A slab model of the (10-10) surface of Ca3MnGa3Ge2 (roughly 12 angstroms thick, using the ordered phase's crystallographic axes, outermost calcium atoms replaced by yttrium) was studied in DFT-HSE06, where its vacuum work function equals 3.09 eV.